{"compound": "NO adsorbed on Ir(100)", "system": "simulation cell of 1.19 nm² in the surface plane", "method": "optB88-vdW//rev-vdW-DF2", "mean adsorption energy per adsorbate (negative if bound) (11.8 per nm²) [eV]": -2.33, "mean adsorption energy per adsorbate (negative if bound) (13.4 per nm²) [eV]": -2.23}
{"compound": "adlayer of CO on Al/Cu-terminated θ-CuAl2(101)", "system": "simulation cell of 1.41 nm² in the surface plane", "method": "rev-vdW-DF2", "remark": "not checked against measurements; the surface itself rearranges", "mean adsorption energy per adsorbate (negative if bound) (8.5 per nm²) [eV]": -0.81, "mean adsorption energy per adsorbate (negative if bound) (10.7 per nm²) [eV]": -0.75, "mean adsorption energy per adsorbate (negative if bound) (12.8 per nm²) [eV]": -0.68}
{"compound": "an adlayer of NH3 on Rh(100)", "system": "1.16 nm² cell", "method": "optB88-vdW//rev-vdW-DF2", "mean adsorption energy per adsorbate (negative if bound) (0.9 per nm²) [eV]": -1.16, "mean adsorption energy per adsorbate (negative if bound) (3.4 per nm²) [eV]": -0.98, "mean adsorption energy per adsorbate (negative if bound) (5.2 per nm²) [eV]": -0.83, "mean adsorption energy per adsorbate (negative if bound) (6.9 per nm²) [eV]": -0.70}
{"compound": "layer of adsorbed AlCl on aluminum-terminated NiAl (100)", "system": "simulation cell of 1.0 nm² in the surface plane", "method": "r2SCAN+rVV10//rev-vdW-DF2", "remark": "not checked against measurements", "mean adsorption energy per adsorbate (negative if bound) (1.0 per nm²) [eV]": -3.07, "mean adsorption energy per adsorbate (negative if bound) (3.0 per nm²) [eV]": -2.97, "mean adsorption energy per adsorbate (negative if bound) (4.0 per nm²) [eV]": -2.94, "mean adsorption energy per adsorbate (negative if bound) (5.0 per nm²) [eV]": -2.85, "mean adsorption energy per adsorbate (negative if bound) (6.0 per nm²) [eV]": -2.82, "mean adsorption energy per adsorbate (negative if bound) (7.0 per nm²) [eV]": -2.76}